With HSE06 on r2SCAN geometries, we obtain for an In atom (with a share of the trapped electrons; neighbours O at 2.15, 2.22 and 2.36 Å; nearest metal Zn at 2.72 Å; 3.9 Å from the defect) at interstitial H (charge -1; as a hydroxyl; nearest metals Zn at 2.5 Å, Zn at 2.5 Å, Zn at 3.2 Å, Ga at 3.6 Å and In at 3.6 Å) in reduced-density amorphous InGaZnO4 (ρ = 4.75 g cm⁻³) (remark: such values missed their lab check, which had only other elements; a learned potential made the glass; metals trap two of the electrons, and in HSE06 such forms are almost never as stable as charge +1) a quadrupole coupling constant C_Q of ¹¹⁵In of -375 MHz and an EFG asymmetry parameter η of 0.51.